DFT results

crystal & case & method & remark & result \\
\hline
Si(001) 2x1 (rest of the surface covered with H) & reaction F* + H* → HF(g) (recombinative desorption) at the two atoms of one dimer (Si-F and Si-H), A$_{cell}$ = 2.36 nm² & r2SCAN+rVV10 & not checked against measurements & reaction energy (to the separated products) 3.26 eV; reaction energy (to the adsorbed products, before desorption) 2.95 eV; desorption energy of the gaseous product 0.31 eV \\
Ru(0001) (clean surface) & reaction AlEt3 → AlC4H9* + C2H5* + H* (in which further bonds part too; AlEt3 = triethylaluminium), in-plane cell area 1.01 nm² & RPBE//r2SCAN+rVV10 & not checked against measurements & reaction energy (from the separated reactants to the adsorbed products) -0.82 eV \\
amorphous InGaZnO4 (cooled at 270 K/ps) & Zn atom (neighbours O at 1.82, 1.90 and 2.18 Å; nearest metal Ga at 2.75 Å; 1.68 Å from the defect) at an O vacancy (charge +1; the missing O was bonded to 1 In, 1 Ga and 1 Zn; nearest metals Zn at 1.7 Å, Ga at 2.1 Å, In at 2.5 Å, Ga at 3.2 Å and Ga at 3.5 Å) & LAK on r2SCAN geometries & a learned potential made the glass; this form is never the stable one in HSE06 & net s spin on the atom (in its PAW sphere) 0.025 electrons; net p spin on the atom (in its PAW sphere) 0.045 electrons; net d spin on the atom (in its PAW sphere) 0.018 electrons \\
CH$_2$C(O)N* → CH$_2$CN* + O* on Cu(111) & - & harmonic transition-state theory on r2SCAN+rVV10//rev-vdW-DF2 & the same calculation in rev-vdW-DF2 missed its lab check on barriers & log10 of the forward rate constant in s⁻¹ (200 °C) 4.5; log10 of the forward rate constant in s⁻¹ (300 °C) 6.0; log10 of the forward rate constant in s⁻¹ (400 °C) 7.1; log10 of the backward rate constant in s⁻¹ (300 °C, per site at unit coverages) 5.5 \\
the gas-phase dissociation SiF(NCO)⁻ → Si(NCO) + F⁻ & - & ωB97M-V//ωB97X-D3(BJ) & not checked against measurements & dissociation energy at 0 K 3.74 eV \\
amorphous Ga-Zn-O with Ga:Zn = 1:2 & Ga atom (bonded to 4 O; 3.27 Å from the defect) at interstitial H (charge -1; as H on metal; nearest metals Zn at 1.6 Å, Zn at 1.8 Å, Ga at 2.8 Å, Ga at 2.9 Å and Ga at 3.1 Å) & LAK on r2SCAN geometries & such values missed their lab check; a learned potential made the glass; usually not the lowest form at this charge & quadrupole coupling C_Q of ⁷¹Ga 6.7 MHz \\
alpha-cristobalite SiO$_2$ (101) surface carrying 4.9 × 10¹⁴ single silanols/cm² & band of the O-H stretch of hydrogen-bonded OH bonded to Si (2 modes per cell) at the reacting site before the step Hf-O-H* + HfCl4 → Hf-O-HfCl3* + HCl (earlier: HfCl4 binds at O-H and loses Cl as HCl, then H2O replaces the grafted group's Cl with OH, releasing HCl (three times)), 1.6 nm² per periodic cell & rev-vdW-DF2 & such values missed their lab check in r2SCAN+rVV10 & harmonic wavenumber (intensity-weighted mean) 3206 cm-1 \\
gaseous TeMe(NCO) & name: (isocyanato)(methyl)tellurium & PBE0-D3(BJ)//ωB97X-D3(BJ) & not checked against measurements & vertical ionization energy 8.20 eV; adiabatic ionization energy 8.09 eV; vertical electron affinity 0.30 eV; adiabatic electron affinity 1.39 eV; anion vertical detachment energy 2.69 eV \\
clean Si(001)-2×1, with one As atom in the nearest like top site that isn't bonded to the site & reaction Si2H6(g) → Si2H5* + H* (dissociative adsorption) at the two atoms of one dimer (bare Si and bare Si), 2.36 nm² cell & transition-state theory on HSE06-D3(BJ)//r2SCAN+rVV10 & r2SCAN+rVV10 missed its lab check on barriers & log10 of the rate constant of crossing the barrier in s⁻¹ (from the adsorbed state, 1000 °C) 10.8 \\
H_i in a-In-Ga-Zn-O (In:Ga:Zn = 5:1:3) & average of O sites with first-shell composition In1Zn3 & r2SCAN meta-GGA & a learned potential made the glass; not checked against measurements & energy relative to the average O site (charge +1) -0.14 eV \\
SiH3(NMe2) adsorbed on 4H-SiC(0001), with one OH on each top Si atom & not dissociated, surface concentration 1.02E14 cm-2 & r2SCAN+rVV10 & an idealized termination & net Bader charge on the adsorbate 0.06 e; vacuum level shift on adsorption -0.29 eV \\
O$_2$ on a-HfO$_2$ with 6.7 F per nm² & not dissociated, surface concentration 0.84E14 cm-2 & r2SCAN+rVV10 & one small patch, and a learned potential made the glass; the surface is metastable, as it has a lower form & shortest bond from adsorbate O to surface Hf 2.79 Å; largest change in O-O bond length on adsorption -0.001 Å \\